{"compound": "gas-phase reaction Nb(N(CH3)2)5 + HI → Nb(N(CH3)2)4I + HN(CH3)2", "method": "PW6B95-D3(BJ)//ωB97X-D3(BJ)", "remark": "the same calculation in ωB97M-V missed its lab check on transition metals' reaction enthalpies", "reaction enthalpy ΔH_r (298 K) [kJ mol⁻¹]": -103.3}
{"compound": "β-Si3N4(0001) surface with 6.0 NH2/nm² and 6.0 NH/nm²", "system": "reaction N-Zr(C5H5)(NH2)2* + NH3 → N-Zr(NH2)3* + CpH (co-reactant's ligand exchange; following N-H* + ZrCp(NMe2)3 → N-Zr(C5H5)(NMe2)2* + HNMe2 and then N-Zr(C5H5)(NMe2)2* + NH3 → N-Zr(C5H5)(NH2)(NMe2)* + HNMe2 and then N-Zr(C5H5)(NH2)(NMe2)* + NH3 → N-Zr(C5H5)(NH2)2* + HNMe2; the grafted Zr is bonded to one NH of the surface), 1.50 nm² surface cell", "method": "transition-state theory on HSE06-D3(BJ)//r2SCAN+rVV10 with a CCSD(T) cluster correction", "remark": "r2SCAN+rVV10 missed its lab check on barriers; a higher saddle may lie on the way", "lg(r/s⁻¹) per vacant site for reaction from the gas phase at 100 °C and 1 Torr": -16.9, "lg(r/s⁻¹) per vacant site for reaction from the gas phase at 200 °C and 1 Torr": -12.7, "lg(r/s⁻¹) per vacant site for reaction from the gas phase at 300 °C and 1 Torr": -10.0, "lg(r/s⁻¹) per vacant site for reaction from the gas phase at 400 °C and 1 Torr": -8.0, "log10(k/s⁻¹) from the adsorbed state at 100 °C": -14.5, "log10(k/s⁻¹) from the adsorbed state at 200 °C": -8.4}
{"compound": "the gas-phase reaction [Zn(Me-amd)2]2 → 2 Zn(Me-amd)2", "system": "Me-amd: N,N'-dimethylacetamidinato", "method": "PBE0-D3(BJ)", "remark": "not checked against measurements", "entropy change of the reaction at 298 K and 1 bar [J/(mol K)]": 221}
{"compound": "amorphous indium gallium oxide with an atomic In:Ga ratio of 1:1", "system": "O atom (bonded to 2 In and 1 Ga; 3.15 Å from the defect) at an O vacancy holding one H (charge -1; as H on metal; the missing O was bonded to 3 In and 1 Ga; nearest metals Ga at 1.5 Å, In at 2.4 Å, In at 2.4 Å, In at 2.5 Å and Ga at 3.6 Å)", "method": "r²SCAN", "remark": "such values missed their lab check; a learned potential made the glass; it may ionize in a larger cell; metals trap two of the electrons, and in HSE06 such forms are almost never as stable as charge +1", "¹⁷O quadrupolar coupling constant C_Q [MHz]": 5.80, "electric field gradient asymmetry parameter": 0.47}
{"compound": "MgO", "space_group": "Fm-3m", "system": "Au on Mg's site, net spin 1 μB at charge 0 and 0 μB at charge -1", "method": "HISS", "remark": "such barriers missed their lab check, and real ones can be far lower", "classical electron capture barrier at charge 0 from the configuration coordinate diagram [eV]": 0.71, "E_b (Marcus), electron capture, q = 0 [eV]": 0.80, "Marcus barrier height for hole trapping at the defect with charge -1 [eV]": 1.13}
{"compound": "fluorinated Ia-3 Y2O3(111) carrying 9.3 F per square nanometre", "system": "etch step *YF2 + *O + HF(g) + HF(g) → *YF2-F + *O-H + HF(g) (HF splitting its H-F bond over YF2 and O, with a second HF as the proton's relay), initial-state d(Y–O) = 2.20, 2.22, 2.28, 2.33 Å, d(Y–F) = 2.29, 2.38 Å, 1.94 nm² surface cell", "method": "r2SCAN+rVV10", "remark": "the surface has many forms, and lower ones may exist", "change in supercell dipole along the outward surface normal, from the pre-reaction surface to the post-reaction surface free of gaseous products [e Å]": -0.35}
{"compound": "Si2N2O", "space_group": "Cmc21", "system": "F on O's site next to F on O's site, in its lowest form at each charge", "method": "HSE", "remark": "not checked against measurements", "minimum principal component of the elastic dipole tensor for q = 0 (positive = expansive) [eV]": -14.8, "intermediate principal elastic dipole component, charge 0 (sign convention: positive = expansive) [eV]": -1.5, "largest principal value of the elastic dipole tensor in charge state 0 (positive for lattice expansion) [eV]": 1.0}
{"compound": "Ga at the bcc Mo Σ3(110) twist grain boundary", "system": "replacing the most tightly squeezed molybdenum atom, one solute atom for every 0.84 nm²", "method": "r²SCAN", "remark": "this method missed its lab check", "E_seg vs. substitutional solute in bulk Mo (E_seg < 0: segregation favored) [eV]": 0.11}
{"compound": "amorphous gallium zinc oxide with an atomic Ga:Zn ratio of 2:1", "system": "O atom (bonded to 1 Ga and 2 Zn at 1.82 to 2.03 Å), defect-free quenched configuration #6", "method": "HSE06 on r2SCAN geometries", "remark": "such values missed their lab check; a learned potential made the glass", "¹⁷O quadrupolar coupling constant C_Q [MHz]": 5.46}
{"compound": "rearranged form of bare β-Ga2O3(010)", "system": "recoil ejection of Ga from the surface, kick along the outward normal to the Ga atom, which has 4 Ga-O bonds to the surface and lies 0.29 Å below the highest atom, 1.37 nm² cell at 0 K, one trajectory after a recoil of 14.6 eV", "method": "r2SCAN molecular dynamics", "instantaneous E_k of Ga in the surface-normal direction at 8.51 fs [eV]": 13.02, "instantaneous E_k of Ga in the surface-normal direction at 18 fs [eV]": 9.90, "instantaneous E_k of Ga in the surface-normal direction at 26.99 fs [eV]": 8.03, "instantaneous E_k of Ga in the surface-normal direction at 38.98 fs [eV]": 6.65, "instantaneous E_k of Ga in the surface-normal direction at 51.81 fs [eV]": 5.97, "instantaneous E_k of Ga in the surface-normal direction at 63.22 fs [eV]": 5.11}
{"compound": "wurtzite AlN", "system": "pair made of Al-site Y and Al-site Zr, most stable geometry for each charge state", "method": "DD-r2SCAN", "remark": "not checked against measurements", "E(0/+) - E_VBM [eV]": 4.87, "d(E_T − E_V)/dp, +1/0 level [meV/GPa]": 7, "pressure dependence of the (+1/0) level depth below E_C, d(E_C − E_T)/dP [meV/GPa]": 37}
{"compound": "transition state of the gas-phase protolysis MoCp2Cl2 + HI → MoCpCl2I + CpH", "system": "triplet pathway, step 1 of 2", "method": "ωB97X-D3(BJ)", "magnitude of the imaginary vibrational frequency [cm-1]": 1086, "overall charge on the first reactant's atoms by Hirshfeld (stockholder) partitioning [e]": 0.27, "integrated spin density on the atoms of reactant 1": 1.89}
{"compound": "neutral Si–Ge bond hydrolysis in Si(GeH3)(OH)F–GeH3 (SiGe cluster model) in water", "system": "associative route in pure H₂O, 3 explicit waters in addition to the reactants", "method": "ωB97M-V/SMD//B3LYP-D4", "remark": "this method missed its lab check; the change with temperature is unreliable; ωB97M-V's barriers for Ge and SiGe are far above those from measured etch rates", "Gibbs free energy barrier at 80 °C (largest rise from the reactants or any preceding minimum) [kJ mol⁻¹]": 79.5, "base-10 logarithm of the per-bond Eyring rate (s⁻¹) in neat water at 80 °C": 1.1, "Gibbs free energy barrier at 160 °C (largest rise from the reactants or any preceding minimum) [kJ mol⁻¹]": 94.1, "base-10 logarithm of the per-bond Eyring rate (s⁻¹) in neat water at 160 °C": 1.6}
{"compound": "cubic CeO2", "system": "K interstitial defect", "method": "HSE", "remark": "r2SCAN misplaces the host's 4f levels; a lower state may be missing; the host's gap may be too narrow; this method missed its lab check", "E(0/+) - E_VBM [eV]": 2.94, "E_CBM - E(0/+) [eV]": 0.69}
{"compound": "amorphous indium gallium zinc oxide with an atomic ratio of In:Ga:Zn = 5:1:6", "system": "O atom (bonded to 3 In; to 4 In without the defect; 2.38 Å from the defect) at an O vacancy holding one H (charge -1; as H on metal; the missing O was bonded to 4 In; nearest metals In at 1.5 Å, In at 2.1 Å, In at 2.2 Å, In at 2.5 Å and Zn at 3.7 Å)", "method": "r²SCAN", "remark": "not checked against measurements; a learned potential made the glass; it may ionize in a larger cell; metals trap two of the electrons, and in HSE06 such forms are almost never as stable as charge +1; without the cell's charged background, about 0.2 eV higher per unit of positive charge; with the core hole its sign may differ", "initial-state O 1s core-level shift (CLS) from the mean O binding energy in the defect-free film [eV]": 0.35, "initial-state O 1s core-level binding energy shift relative to the same atom in the defect-free structure [eV]": 0.32}
{"compound": "zinc-blende Si0.5Ge0.5", "space_group": "F-43m", "system": "Si-site Ni, an ordered alloy, charge +1, spin 1/2, about C3v symmetry, nucleus: Ge with 4 Si at 2.40 Å, 6.04 Å from the atom with the most spin, mean of 3 alike", "method": "PBEsol on HSE06 geometries", "remark": "sensitive to the k-mesh", "Voronoi spin population of the atom [electrons]": 0.023}
{"compound": "BP (F-43m) with Se replacing 1.56% of the P atoms (6.7×10²⁰ cm⁻³)", "system": "neutral dopants in a periodic supercell, undoped r2SCAN lattice parameters, without SOC", "method": "LAK on r2SCAN geometries", "remark": "not checked against measurements", "penetration of the Fermi level into the conduction band [eV]": 0.181}
{"compound": "La,Nb-codoped polar orthorhombic ZrO2 (Pca2₁) with 6.25% La and 6.25% Nb on the cation sites", "system": "coherent with the (001) plane of the polar phase at -2% biaxial strain, in its own most stable orientation, one SQS supercell (Zr28La2Nb2O64)", "method": "DFT-LDA", "remark": "not checked against measurements", "smallest pseudocubic lattice constant [Å]": 4.951, "intermediate pseudocubic lattice constant [Å]": 5.126, "largest pseudocubic lattice parameter [Å]": 5.255}
{"compound": "Cl-covered CoSi2(111), Si-Co-Si trilayer terminated (12.8 Cl per nm², starting from the bare surface)", "system": "removal of one surface atom as SiCl4(g), surface unit cell of 1.10 nm²", "method": "r2SCAN+rVV10", "remark": "not checked against measurements; a rebuilt layer, which a real surface needn't reach; an upper bound", "energy of removal at the most favourable site found, using surface ligands where any are needed [eV]": 0.80}
{"compound": "F diffusing outward at the hexagonal MoSi2(10-11) surface with Si termination", "system": "least tightly bound of 4 adsorbed F per cell (5.6 per nm²), returning to its most stable surface site from its most stable site up to 2.15 Å below, with the others kept on the surface", "method": "r2SCAN+rVV10 on rescaled rev-vdW-DF2 geometries", "remark": "not checked against measurements; metastable, as a structure with a displaced host atom lies lower; the saddle leads to a state with another adatom moved; not the effective barrier, as the route passes a lower minimum that would trap the atom", "energy of the saddle point relative to the starting site, without zero-point energy [eV]": 0.24}
{"compound": "tetragonal TaAs", "space_group": "I41md", "system": "self-supporting film (orientation (001), thickness 0.59 nm), 4 atomic planes, different top and bottom terminations (top: Ta), ordered array of 8.4 O adatoms per nm² on the upper surface, at 300 K, current flow in the poorer-conducting in-plane ⟨100⟩ direction", "method": "PBEsol + non-self-consistent spin-orbit coupling on rescaled r2SCAN geometries", "remark": "not checked against measurements", "width-normalised Sharvin conductance G_Sh/W [G₀/nm]": 2.95, "ballistic conductance normalised to cross-sectional area [×10¹⁵ S/m²]": 0.393, "ballistic conductance per unit area relative to bulk": 11.9, "conductivity relative to bulk at the same constant relaxation time": 13.4}
{"compound": "amorphous HfO2 sandwiched between TaN(001) electrodes with 4.8 additional O atoms/nm²", "system": "added O atom (bonded to 4 Ta at 1.99 to 2.07 Å; 3.2 Å into the electrode from the electrode's outer plane) at interstitial O (3.2 Å into the electrode from the electrode's outer plane) in a stack", "method": "r2SCAN ΔSCF", "remark": "atoms' shifts narrowly missed their lab check; one small model of the interface; the stack has a lower, rebuilt form; includes a wider rearrangement of the stack", "O 1s core-electron binding energy (CEBE) from the Fermi level, with one-line calibration to experiment [eV]": 531.46}
{"compound": "zinc-blende CdTe", "space_group": "F-43m", "system": "interstitial P", "method": "HSE", "remark": "a lower state may be missing; a further charge may be stable; this method missed its lab check", "lower limit of the stable charge states [e]": -1}
{"compound": "gas-phase ligand exchange Sn(CH3)4 + Si(CH3)3(N(CH3)2) → Sn(N(CH3)2)(CH3)3 + Si(CH3)4", "method": "PBE0-D3(BJ)//ωB97X-D3(BJ)", "remark": "not checked against measurements", "reaction enthalpy ΔH_r (298 K) [kJ mol⁻¹]": 36.0}